Simulation summary

Crystal  Space group  Functional  Remark  Magnetic moment [μB/atom]
Sr2MgP2  Cmc21  HSE  -  0.0
Sc4Te4Se  I4/m  r²SCAN  -  0.0
TaW  Fd-3m  r²SCAN  -  0.0
BaIn  Cmcm  r²SCAN+rVV10  -  0.0
Ba4SrHf5O15  R-3m  r²SCAN  -  0.0
La3ScO  Pm-3m  r²SCAN+rVV10  -  0.0
CuPtSbS3  P212121  HSE  -  0.0
AlGeTe  R-3m  HSE  -  0.0
WAl15Bi8As8  C2  r²SCAN+rVV10  the magnetic order is undecided  0.1
calcite-type GaBO3  -  r²SCAN  -  0.0
Ba16HfSn7S32  P1  r²SCAN+rVV10  -  0.0
K2TeI2Cl4  I4/m  r²SCAN+rVV10  -  0.0
PbTiO3  Amm2  r²SCAN+rVV10  -  0.0
Ba3Fe3N5  P-1  r²SCAN  -  0.0
SrCd3O4  Cmmm  r²SCAN+rVV10  -  0.0
Gd3Pd4Si4  Immm  r²SCAN+rVV10  the magnetic order is undecided  0.7
ScCr8Ti7F48  P-1  r²SCAN+U  the magnetic order is undecided  0.1
In3Se4  P-3m1  vdW-DF3-opt2  -  0.0
CaMg2Sb2  P-3m1  HSE  -  0.0
Cu2CdSiS4  I-42m  r²SCAN  -  0.0
CsErZnTe3  Cmcm  r²SCAN+rVV10  4f moments left out  0.0
Cs3In2Cl9  R-3c  HSE  -  0.0
NaCl-type LaN  -  r²SCAN  -  0.0
BaGe6  Cmcm  r²SCAN  -  0.0